Compound; Symmetry; System; Theory; Minimum distance between the two hafnium atoms [Å]
Mo9W10Hf2C21; P3; pair arrangement: intermediate; r2SCAN; 4.100
Zr7HfS4; Cmc2_1; distant dopant pair; r2SCAN; 6.271